Computed values

Task: estimate the r²SCAN result for NaSr2OsO6 (P-1).
Answer: μ_0M_s 0.088 T and DOS spin polarization at EF 100 %

Q: What does r²SCAN give for Ni4CoFeS8 (F-43m)?
A: The μ_0M_s is 0.13 T and the DOS spin polarization at EF is -64 %.

Q: What does r2SCAN+U give for copper(II) aluminate (Cm)?
A: The μ_0M_s is 0.044 T.

Q: What does r²SCAN give for Ti5NiPd4 (P4/mmm)?
A: The μ_0M_s is 0.067 T and the DOS spin polarization at EF is 7 %.

Task: estimate the r²SCAN result for Mg3Ni4In (P4/mmm).
Answer: μ_0M_s 0.12 T and DOS spin polarization at EF -20 %

Task: estimate the r²SCAN result for PaSnN (P4/nmm).
Answer: μ_0M_s 0.15 T and DOS spin polarization at EF 77 %

Task: estimate the r2SCAN+U result for Cs2AgCo3F12 (C2/m).
Answer: μ_0M_s 0.16 T

Q: What does r²SCAN give for Ba3Ce2UN6 (C2/m)?
A: The μ_0M_s is 0.068 T and the DOS spin polarization at EF is 40 %.

Q: What does r2SCAN+U+rVV10 give for FeReBr7 (Pc)?
A: The μ_0M_s is 0.087 T.

Q: What does r²SCAN give for Ba4AuGa (C2/c)?
A: The μ_0M_s is 0.005 T and the DOS spin polarization at EF is -1 %.

Q: What does r2SCAN+rVV10 give for Ti3P2S8 (P-3m1)?
A: The μ_0M_s is 0.079 T and the DOS spin polarization at EF is 99 %.

Q: What does r2SCAN+rVV10 give for C18H28MnN6O2S2 (P-1)?
A: The μ_0M_s is 0.11 T.